{"compound": "tetragonal HfZrO4", "space_group": "I4_1/a, #88", "method": "HSE06@PBE", "computed direct band gap [eV]": 6.277}